Calculated properties

HISS+SOC run on PbBi₂S₄ (R-3m, No. 166) finished: effective mass of electrons = 0.24 m_e
LDA run on CaPdO3 (P6322) (remark: doubtful) finished: effective mass of electrons = 1.95 m_e
PBEsol run on CuIrS₂ (C2/m, No. 12) (remark: doubtful: the gap is so narrow that the bands may be inverted) finished: effective mass of electrons = 0.50 m_e
r2SCAN run on SrGe₂O₅ (P-1, No. 2) finished: effective mass of electrons = 0.34 m_e
r2SCAN+D3(BJ) run on ZnAs₂F₁₂ (P-1, No. 2), atomically thin sheet, 1-layer finished: effective mass of electrons = 0.73 m_e
HISS+SOC run on Pb₂HgF₆ (Immm, No. 71) finished: effective mass of electrons = 0.99 m_e
WC run on ordered Mg₀.₅Cd₀.₅HfTiO₅ (Cm, No. 8) (remark: doubtful) finished: effective mass of electrons = 4.23 m_e
LDA run on Rb₄Zn₂PbSn (Amm2, No. 38) finished: effective mass of electrons = 0.21 m_e
rMS-RPBEl run on Mg₄VO₅ (I4/m, No. 87) (remark: not the ground state) finished: effective mass of electrons = 0.35 m_e
PBEsol run on HgPbSSe (P2/m, No. 10) finished: effective mass of electrons = 0.30 m_e
HSE06 run on Cd₂HgSeTe₂ (Cmc2₁, No. 36) finished: effective mass of electrons = 0.07 m_e
HSE06 run on Mg6TeSe5 (C2/m) (remark: doubtful) finished: effective mass of electrons = 0.27 m_e
PBEsol run on SrMg2F6 (P-31m) finished: effective mass of electrons = 0.53 m_e
PBEsol run on Cs₄BeP₂ (R-3m, No. 166) finished: effective mass of electrons = 0.33 m_e
LDA run on LaTlSSe (R3m, No. 160) finished: effective mass of electrons = 0.79 m_e
PBEsol run on ZnCd3Hg2S6 (P1) finished: effective mass of electrons = 0.08 m_e